Calculated properties

Calculations on HfPdGe<sub>2</sub> (space group P4/mmm, no. 123) with SevenNet-0 (machine-learned potential) yield a minimum optical phonon frequency ω<sub>min</sub> at the Γ point (imaginary modes negative) of 62.78 1/cm. With PBEsol+D3(BJ), we obtain for InAl<sub>3</sub>As<sub>4</sub> (space group Pmm2, no. 25) a minimum optical phonon frequency ω<sub>min</sub> at the Γ point (imaginary modes negative) of 57.81 1/cm. Calculations on Hf<sub>3</sub>TiIr<sub>4</sub> (space group Imm2, no. 44) (-1.5% (100) biaxial strain, out-of-plane dimension fixed) with MACE-MPA-0 (machine-learned potential) yield a minimum optical phonon frequency ω<sub>min</sub> at the Γ point (imaginary modes negative) of 29.04 1/cm. With SevenNet-0 (machine-learned potential), we obtain for PbLaZnNbO6 (space group R3) a minimum optical phonon frequency ω<sub>min</sub> at the Γ point (imaginary modes negative) of 79.27 1/cm. With r2SCAN, we obtain for Na<sub>2</sub>Pb<sub>2</sub>S<sub>3</sub> (space group C2/m, no. 12) (+1.5% strain along the [001] axis, no transverse cell relaxation) a minimum optical phonon frequency ω<sub>min</sub> at the Γ point (imaginary modes negative) of 30.50 1/cm, an orientationally averaged electronic relative permittivity ε<sub>r</sub>,∞ of 5.819 and a n<sub>avg</sub> (long-wavelength limit, mean over directions) of 2.412. With SOGGA, we obtain for LaNiGa<sub>3</sub> (space group I4mm, no. 107) a minimum optical phonon frequency ω<sub>min</sub> at the Γ point (imaginary modes negative) of 85.00 1/cm. Calculations on TaGe (space group I4<sub>1</sub>md, no. 109) with PBEsol yield a minimum optical phonon frequency ω<sub>min</sub> at the Γ point (imaginary modes negative) of 93.87 1/cm. With r2SCAN+D3(BJ)-ATM, we obtain for NaRhS<sub>2</sub> (space group P-3m1, no. 164) (uniaxial [11-20] strain of +1%) a minimum optical phonon frequency ω<sub>min</sub> at the Γ point (imaginary modes negative) of 136.8 1/cm, an orientationally averaged electronic relative permittivity ε<sub>r</sub>,∞ of 9.637 and a n<sub>avg</sub> (long-wavelength limit, mean over directions) of 3.104. Calculations on Ge<sub>3</sub>N<sub>2</sub> (space group R-3m, no. 166) with PBEsol yield a minimum optical phonon frequency ω<sub>min</sub> at the Γ point (imaginary modes negative) of -152.6 1/cm. With MACE-MPA-0 (machine-learned potential), we obtain for TiNiCuAl (space group F-43m, no. 216) (+0.5% biaxial strain parallel to (001)) a minimum optical phonon frequency ω<sub>min</sub> at the Γ point (imaginary modes negative) of 117.1 1/cm. With PBEsol, we obtain for CdO (space group R3m, no. 160) a minimum optical phonon frequency ω<sub>min</sub> at the Γ point (imaginary modes negative) of 32.51 1/cm. Calculations on Pt<sub>4</sub>Pd<sub>6</sub>LiZn (space group I4/mmm, no. 139) with r2SCAN yield a minimum optical phonon frequency ω<sub>min</sub> at the Γ point (imaginary modes negative) of 58.62 1/cm. Calculations on ScTa<sub>2</sub>Zn<sub>6</sub> (space group P6/mmm, no. 191) with PBEsol yield a minimum optical phonon frequency ω<sub>min</sub> at the Γ point (imaginary modes negative) of 78.73 1/cm. Calculations on Fr<sub>2</sub>MgZnI<sub>6</sub> (space group P-3m1, no. 164) with PBEsol yield a minimum optical phonon frequency ω<sub>min</sub> at the Γ point (imaginary modes negative) of 22.82 1/cm, an orientationally averaged electronic relative permittivity ε<sub>r</sub>,∞ of 4.206, a n<sub>avg</sub> (long-wavelength limit, mean over directions) of 2.051 and a linear birefringence (e-ray index minus o-ray index) of 0.025. Calculations on Zr<sub>6</sub>CoIn<sub>2</sub> (space group P-62m, no. 189) with HSE06 yield a minimum optical phonon frequency ω<sub>min</sub> at the Γ point (imaginary modes negative) of 68.55 1/cm. Calculations on Ba2CaGeTe4 (space group P2/m) with SevenNet-l3i5 (machine-learned potential) yield a minimum optical phonon frequency ω<sub>min</sub> at the Γ point (imaginary modes negative) of -47.86 1/cm. With PET-OMAD-S (machine-learned potential), we obtain for La2Pd2GeAs (space group P-6m2) a minimum optical phonon frequency ω<sub>min</sub> at the Γ point (imaginary modes negative) of -43.26 1/cm. Calculations on AgInSnO<sub>4</sub> (space group I-4, no. 82) with r2SCAN yield a minimum optical phonon frequency ω<sub>min</sub> at the Γ point (imaginary modes negative) of 44.04 1/cm. With HSE06, we obtain for Sr<sub>2</sub>IrCu (space group R3m, no. 160) a minimum optical phonon frequency ω<sub>min</sub> at the Γ point (imaginary modes negative) of 80.32 1/cm. With MACE-MPA-0 (machine-learned potential), we obtain for Ta3Rh5 (space group Cmmm) (+0.8% biaxial strain in the (001) plane) a minimum optical phonon frequency ω<sub>min</sub> at the Γ point (imaginary modes negative) of 83.57 1/cm. With HSE06, we obtain for SrNiGa3 (space group I4mm) a minimum optical phonon frequency ω<sub>min</sub> at the Γ point (imaginary modes negative) of 92.75 1/cm. With r2SCAN, we obtain for In<sub>3</sub>Al<sub>2</sub>As<sub>2</sub>Sb<sub>3</sub> (space group Imm2, no. 44) a minimum optical phonon frequency ω<sub>min</sub> at the Γ point (imaginary modes negative) of 38.04 1/cm, an average lattice thermal conductivity at room temperature of 11.63 W/(m·K) and an isotropic average of the lattice thermal conductivity tensor at room temperature in the absence of isotopic disorder of 11.71 W/(m·K). Calculations on tetragonal SrTiO3 (space group I4/mcm) with PBEsol (remark: doubtful: two programs disagree under PBEsol) yield a minimum optical phonon frequency ω<sub>min</sub> at the Γ point (imaginary modes negative) of -66.67 1/cm. Calculations on AgTaCl<sub>6</sub> (space group R-3, no. 148) with HSE06 yield a minimum optical phonon frequency ω<sub>min</sub> at the Γ point (imaginary modes negative) of 31.47 1/cm. Calculations on Ga<sub>3</sub>GeSe<sub>2</sub> (space group Immm, no. 71) with PBEsol yield a minimum optical phonon frequency ω<sub>min</sub> at the Γ point (imaginary modes negative) of 50.73 1/cm. Calculations on Fr<sub>2</sub>CuAgTiS<sub>4</sub> (space group C222, no. 21) (uniaxial [010] strain of -1%) with PBEsol yield a minimum optical phonon frequency ω<sub>min</sub> at the Γ point (imaginary modes negative) of 24.63 1/cm, an orientationally averaged electronic relative permittivity ε<sub>r</sub>,∞ of 5.664 and a n<sub>avg</sub> (long-wavelength limit, mean over directions) of 2.380. Calculations on Pd<sub>3</sub>Al (space group P6<sub>3</sub>/mmc, no. 194) with HSE06 yield a minimum optical phonon frequency ω<sub>min</sub> at the Γ point (imaginary modes negative) of -87.25 1/cm. With PBEsol, we obtain for TiZnAl2 (space group I4/mmm) a minimum optical phonon frequency ω<sub>min</sub> at the Γ point (imaginary modes negative) of 111.6 1/cm, a phonon-limited basal-plane resistivity at room temperature of 19.34 μΩ-cm, a phonon-induced electrical resistivity in the c direction at room temperature of 18.55 μΩ-cm, an EPC constant λ of 0.356 and an electronic mean free path at room temperature of 5.477 nm. Calculations on MgHg<sub>4</sub>SeTe<sub>4</sub> (space group Imm2, no. 44) with PET-OMat-S (machine-learned potential) yield a minimum optical phonon frequency ω<sub>min</sub> at the Γ point (imaginary modes negative) of 19.54 1/cm. With SevenNet-l3i5 (machine-learned potential), we obtain for Cs<sub>5</sub>AuO<sub>2</sub>S (space group P4/mmm, no. 123) a minimum optical phonon frequency ω<sub>min</sub> at the Γ point (imaginary modes negative) of -45.84 1/cm. Calculations on Zr3Cu2 (space group I4/mmm) with SevenNet-l3i5 (machine-learned potential) yield a minimum optical phonon frequency ω<sub>min</sub> at the Γ point (imaginary modes negative) of 79.16 1/cm. Calculations on AgGaZn5 (space group P4/mmm) with MACE-MPA-0 (machine-learned potential) yield a minimum optical phonon frequency ω<sub>min</sub> at the Γ point (imaginary modes negative) of 58.99 1/cm.